First-principles data

* Y2IrRh3Ge4 [C222], Si substituting for Ge (next to 1 Ge and 4 Rh), 1 in 12: rev-vdW-DF2 near-Fermi-level density of states (DOS, window half-width ≈ 0.4 eV) 0.449 states/eV per atom
* orthorhombic B4OsPu [#65], Co_Os center, 1 in 4: PBEsol (remark: not the ground state) near-Fermi-level density of states (DOS, window half-width ≈ 0.4 eV) 0.893 states/eV per atom, DOS spin polarization near E_F 65.74 %, net spin magnetic moment per cell 17.68 μB, highest spin moment of any atom 4.090 μB
* hexagonal Ga5Ta6 [#194], Cd_Ga center (next to 8 Ta), 1 in 20: r2SCAN near-Fermi-level density of states (DOS, window half-width ≈ 0.4 eV) 0.417 states/eV per atom
* MgZn2-type CeOs2: PBEsol near-Fermi-level density of states (DOS, window half-width ≈ 0.4 eV) 1.660 states/eV per atom
* rhombohedral In2MgO6V [#146], neutral Vac_O center (4-fold site), 40-atom cell: PBEsol near-Fermi-level density of states (DOS, window half-width ≈ 0.4 eV) 0.313 states/eV per atom, DOS spin polarization near E_F 95.78 %, net spin magnetic moment per cell 4 μB, highest spin moment of any atom 0.916 μB
* ZrTi3C3N [R3m], neutral Zr vacancy, 32-atom cell: HSE06 near-Fermi-level density of states (DOS, window half-width ≈ 0.4 eV) 0.140 states/eV per atom
* V3B2 [P4/mbm], Te substituting for B, 1 in 12: HSE12s near-Fermi-level density of states (DOS, window half-width ≈ 0.4 eV) 0.262 states/eV per atom
* tetragonal GeLa2Ni2Si [#99], neutral Ge_Si center, 24-atom cell: HSE06 near-Fermi-level density of states (DOS, window half-width ≈ 0.4 eV) 0.523 states/eV per atom
* hexagonal Co3Ge2Sn [#191]: MS-PBEl near-Fermi-level density of states (DOS, window half-width ≈ 0.4 eV) 0.384 states/eV per atom
* Sn7Ge6Si3 [P3m1], neutral Sn-on-Ge antisite (site 5 of 6), 48-atom cell: HSE06 near-Fermi-level density of states (DOS, window half-width ≈ 0.4 eV) 0.098 states/eV per atom
* Ti4MoRh11 [Amm2], close pair: PBEsol near-Fermi-level density of states (DOS, window half-width ≈ 0.4 eV) 0.835 states/eV per atom, pair interaction energy E_int (negative values indicate attraction) 0.072 eV
* HfZrCGe [P-6m2], neutral Zr-on-Hf antisite, 32-atom cell: HSE06 near-Fermi-level density of states (DOS, window half-width ≈ 0.4 eV) 0.309 states/eV per atom